Simulation summary

The reaction [C2H4S2]H* + MoO2Cl2 → [C2H4S2]MoO2Cl* + HCl at a full inhibitor layer of 1,2-ethanedithiol (bound by ethanedithiol + NH2* → C2H5S2* + NH3; 3.4 per nm²) on NH2/NH-terminated amorphous Si3N4 (4.3 NH2/nm², 4.3 NH/nm²) (1.16 nm² supercell) was studied in r2SCAN+rVV10 (remark: not checked against measurements; its edge-sharing tetrahedra may be unusually reactive; one patch of a glass that a learned potential made; the reference layer relaxed to a lower form; the slab has a lower form), where its transition-state energy (relative to the separated reactants) equals 0.18 eV, its activation barrier (from the adsorbed state) equals 0.88 eV, its reaction energy (from the separated reactants to the adsorbed products) equals -0.40 eV and its reaction energy (from the separated reactants to the separated products) equals -0.06 eV. Within HSE06-D3(BJ)//r2SCAN+rVV10, the reaction O-[C3H9Si]* + GaMe3 → O-GaMe2* + [C3H9Si]Me (GaMe3 = trimethylgallium) at a full inhibitor layer of (dimethylamino)trimethylsilane (bound by SiMe3(NMe2) + H* → SiC3H9* + C2H7N; 2.7 per nm²) on amorphous Al2O3 with 7.2 OH per nm² (1.11 nm² cell) (remark: not checked against measurements; one patch of a glass that a learned potential made; the slab has a lower form) is found to have a transition-state energy (relative to the separated reactants) of 1.26 eV, an activation barrier (from the adsorbed state) of 1.93 eV, a reaction energy (from the separated reactants to the adsorbed products) of -0.18 eV and a reaction energy (from the separated reactants to the separated products) of 0.44 eV. The reaction O-H* + Ru(dmbd)(CO)3 → O-Ru(CO)3(dmbd·H)* (Ru(dmbd)(CO)3 = tricarbonyl(2,3-dimethylbutadiene)ruthenium) at a full inhibitor layer of acetic acid (bound by AcOH + OH* → C2H3O2* + H2O; 3.4 per nm²), less one molecule per cell, on amorphous SiO2 with 4.1 OH/nm² (1.45 nm² supercell) was studied in r2SCAN+rVV10 (remark: not checked against measurements; one patch of a glass that a learned potential made; the slab has a lower form), where its transition-state energy (relative to the separated reactants) equals 0.71 eV, its activation barrier (from the adsorbed state) equals 1.44 eV and its reaction energy (from the separated reactants to the adsorbed products) equals -0.41 eV. Within r2SCAN+rVV10, the reaction nPrCOOH → C4H7O2* + H* (by C-H scission; nPrCOOH = butanoic acid) on bare W(110) surface (1.13 nm² supercell) (remark: this method missed its lab check on barriers) is found to have a transition-state energy (relative to the separated reactants) of -1.68 eV. The reaction SiPh(OMe)3 → SiPh(OMe)2* + OMe* (SiPh(OMe)3 = trimethoxy(phenyl)silane) on amorphous HfO2 with 6.7 OH/nm² (1.19 nm² supercell) was studied in rev-vdW-DF2//r2SCAN+rVV10 (remark: r2SCAN+rVV10 missed its lab check on barriers; a lower path may exist; a proton moves first, over the path's highest saddle; one patch of a glass that a learned potential made; other bonds change too), where its transition-state energy (relative to the separated reactants, after a proton's move) equals -1.31 eV. Within optB88-vdW//r2SCAN+rVV10, the reaction [C4H9S]* + MoF6 → F* + [C4H9S]MoF5 at a full inhibitor layer of butanethiol (bound by BuSH → C4H9S* + ½ H2; 5.6 per nm²), less one molecule per cell, on clean TiN(100) (1.78 nm² supercell) (remark: not checked against measurements; from a constrained structure, not a true saddle; the products lie above the transition state; the reference layer relaxed to a lower form; the top may be a constrained point on the way into the layer) is found to have a transition-state energy (relative to the separated reactants) of -0.96 eV. The reaction [C4H9O3P]H* + Hf(NMe2)4 → [C4H9O3P]Hf(NMe2)3* + HNMe2 (Hf(NMe2)4 = tetrakis(dimethylamido)hafnium) at a full inhibitor layer of butylphosphonic acid (bound by BuPO3H2 → PC4H10O3* + ½ H2; 5.9 per nm²), less one molecule per cell, on bare Mo(110) surface (1.54 nm² supercell) was studied in optB88-vdW//r2SCAN+rVV10 (remark: not checked against measurements; a structure isn't fully relaxed; from a constrained structure, not a true saddle; the reference layer relaxed to a lower form), where its transition-state energy (relative to the separated reactants) equals 3.19 eV and its activation barrier (from the adsorbed state) equals 4.01 eV. Within optB88-vdW//r2SCAN+rVV10, the reaction Ta(NMe2)5 → Ta(NMe2)4* + NMe2* (Ta(NMe2)5 = pentakis(dimethylamido)tantalum) at a full inhibitor layer of butanethiol (bound by BuSH → C4H9S* + ½ H2; 6.1 per nm²) on bare Cu(111) surface (1.48 nm² supercell) (remark: not checked against measurements; a higher saddle may lie on the way; a surface atom is drawn up, over an unknown barrier; from a constrained structure, not a true saddle) is found to have a transition-state energy (relative to the separated reactants) of 2.24 eV, an activation barrier (from the adsorbed state) of 2.97 eV and a shift of the transition-state energy by the inhibitor (inhibited less uninhibited surface, each at its best site) of 2.17 eV.